Computed values

| Formula | Space group | Method | Result |
|---|---|---|---|
| Y(CN2)F | P21/m | r²SCAN | conduction-band effective mass along b 0.67 m_0; electron effective mass at 6° from [101] 1.6 m_0; electron effective mass at 4° from [10−1] 2.7 m_0 |
| NpTaO5 | C2/c | r2SCAN shifted to the HSE06 gap | n_∞ 2.14; ion-clamped dielectric constant 4.57; index of refraction at 589 nm 2.20; birefringence Δn at long wavelengths 0.155; refractive-index anisotropy at 589 nm 0.158; ν_d 23 |
| ordered RbHg0.5Cd0.5F3 | Fm-3m | r²SCAN | nearest-neighbour bond length d(Cd–F) 2.20 angstrom; nearest-neighbour bond length d(Hg–F) 2.28 angstrom; nearest-neighbour bond length d(Rb–F) 3.17 angstrom |
| VW3Cr2B4 | Amm2 | r²SCAN | net spin moment 0.00 Bohr magnetons per atom |